Q: What does r2SCAN meta-GGA give for SrLaPt6P2 [#115]?
A: The volume per atom is 18.5 Å^3/atom.

Q: What does r2SCAN meta-GGA give for CoTaTe2 [#14]?
A: The E_f is -0.31 eV/atom.

Task: estimate the r2SCAN meta-GGA result for NbGa7Sb8 [#216].
Answer: net spin moment 0.00 μ_B/atom

Q: What does r2SCAN meta-GGA give for Li24V8O31(O2) [#8]?
A: The net spin moment is 0.00 μ_B/atom.

Q: What does r²SCAN+rVV10 give for the (010) (CO2)(TeF6)2 surface [#12]?
A: The γ_surf is 0.11 J/m².

Task: estimate the r2SCAN meta-GGA result for LaAu3O6 [#15].
Answer: volume per atom 14.7 Å^3/atom

Task: estimate the r2SCAN meta-GGA result for Si3O3N2 [#46].
Answer: calculated E_g 5.54 eV

Q: What does DFT-LDA give for TiAl2Ge [#119]?
A: The net spin moment is 0.00 μ_B/atom.

Task: estimate the r2SCAN meta-GGA result for MgTa2F12 [#148].
Answer: density 4.94 g/cm³, energy above the convex hull of competing phases -40 meV per atom and E_coh 5.46 eV/atom

Task: estimate the r2SCAN meta-GGA result for AgVF6 [#14].
Answer: E_f -2.55 eV/atom

Task: estimate the r²SCAN+rVV10 result for As4S3 [#11].
Answer: net spin moment 0.00 μ_B/atom

Q: What does r2SCAN meta-GGA give for the (0001) surface of K2Zr6O6N3 [P-31m]?
A: The vacuum work function is 2.09 eV.

Task: estimate the r2SCAN meta-GGA result for MnPdHg [#107].
Answer: density 11.93 g/cm³, energy above the convex hull of competing phases 96 meV per atom, E_coh 2.86 eV/atom and DOS at E_F 0.32 per eV per atom

Q: What does r2SCAN meta-GGA give for the (100) InZrF7 surface [#14]?
A: The ionization potential (IP) is 10.53 eV.

Task: estimate the revTPSS result for L21 Ni2HfGa.
Answer: density 11.28 g/cm³ and DOS at E_F 0.72 per eV per atom

Q: What does r2SCAN meta-GGA give for the (100) ZrFeSb surface [#216]?
A: The vacuum work function is 3.26 eV.

Task: estimate the r2SCAN meta-GGA result for TiMnFe2Ni4Sb4 [#111].
Answer: modulus of elasticity in shear 56 GPa and Young's modulus E 147 GPa

Q: What does r²SCAN+rVV10 give for Sb3AsS4Br3Cl [#1]?
A: The net spin moment is 0.00 μ_B/atom.

Q: What does r2SCAN meta-GGA give for Ca2Si [#225]?
A: The volume per atom is 30.5 Å^3/atom.

Task: estimate the r2SCAN meta-GGA result for the (211) ThPt3 surface [#221].
Answer: vacuum work function 4.06 eV

Q: What does r2SCAN meta-GGA give for ZrNbFe3Rh [#187]?
A: The calculated E_g is 0.00 eV.

Task: estimate the r2SCAN meta-GGA result for the (210) WSi surface [#198].
Answer: γ_surf 2.53 J/m²

Task: estimate the DD-r²SCANH with spin-orbit coupling result for BiAl(AsO3)(BO3) [#1].
Answer: energy by which the lowest direct gap exceeds the band gap with the DD-r2SCANH functional 0.10 eV

Task: estimate the HSE06 hybrid DFT result for HgSi2O4 [Imma].
Answer: net spin moment 0.00 μ_B/atom

Task: estimate the r²SCAN with independent particles and HSE06's gap, at 589 nm result for Bi12RuO20 [#146] (gap: HSE06, wavelength: 589, thickness: 500).
Answer: index of refraction at λ = 589 nm (if hν is below the direct bandgap) 2.52 and Δn at 589 nm (for hν < direct E_g) 0.073

Q: What does PET-MAD, on structures that it relaxed and DFT didn't give for the (10-10) ReB2-type RuB2 surface [#194] (remark: on (10−10), with the saddle 0.60 eV below the gas)?
A: The E_a(H2(g) dissociative adsorption, MLIP//MLIP) is 0.00 eV.

Q: What does the study of a defect (r²SCAN+rVV10, against HSE06's band edges) give for a H interstitial defect in ZnSc2Se4 [#227]?
A: The defect formation energy E_f (E_F at midgap, most favorable chemical potentials) is 1.36 eV.

Task: estimate the r2SCAN meta-GGA result for Pb18PtZr5Ti12O54 [#6].
Answer: E_f -2.49 eV/atom

Q: What does r²SCAN+rVV10 give for GaAl2Sb3 [Cc]?
A: The density is 4.67 g/cm³, the energy above the convex hull of competing phases is 3 meV per atom and the E_coh is 3.36 eV/atom.

Q: What does r²SCAN+rVV10 give for Hf2B3Sb [#12] (spin-unpolarized)?
A: The E_f is -0.87 eV/atom.

Q: What does r2SCAN meta-GGA give for NiGeP [P21/c]?
A: The E_f is -0.28 eV/atom.

Task: estimate the r2SCAN meta-GGA result for TaW7 [Im-3m].
Answer: volume per atom 16.1 Å^3/atom